First-principles data

formula & symmetry & method & result \\
\hline
MnRuAuAl & F$\bar{4}$3m, cubic & HSE06 hybrid DFT & theoretical band gap 0.00 eV \\
HgZn3Se4 & R3m & HSE06 hybrid DFT & volume 24.7 Å³/atom \\
TaVRh$_{2}$ & P4/mmm, tetragonal & AM05 & density of states within about 0.4 eV of the Fermi level 0.970 states/eV per atom; energy of mixing from VRh and TaRh in the P4/mmm structure -0.292 meV/atom \\
ZrVPb & I4/mmm, tetragonal & DFT (PBEsol) & density of states within about 0.2 eV of the Fermi level 0.659 states/eV per atom; shear modulus (Hill average) 44.91 GPa; Young's modulus (Hill average) 120.4 GPa; elastic constant C11 141.7 GPa; elastic constant C12 108.7 GPa; elastic constant C13 113.3 GPa \\